1. Hf0.5Zr0.5O2(100) thin-film capacitor (tetragonal P42/nmc polymorph) with Si-terminated CoSi2(001) electrodes at zero bias (short circuit), 8 cation planes thick, ordered alloy, clamped to the polar phase's lattice, pseudocubic indices, fourfold axis in the plane along the polar phase's long axis, fluorite-type CoSi2 strained to fit the film, abrupt single-domain model, at the wider of its two interfaces: r2SCAN+rVV10 (remark: not checked against measurements; the electrode is strained by up to 5.1%; the film didn't stay uniform, so its phase and any polarization are only the starting ones; the film reconstructed here) areal density of contacts from the film's O to the electrode's Si 7.6 per nm², shortest length of contacts from the film's O to the electrode's Si 1.68 Å, mean length of contacts from the film's O to the electrode's Si 1.69 Å, areal density of contacts from the film's Zr to the electrode's Si 15.1 per nm², shortest length of contacts from the film's Zr to the electrode's Si 2.92 Å, mean length of contacts from the film's Zr to the electrode's Si 3.05 Å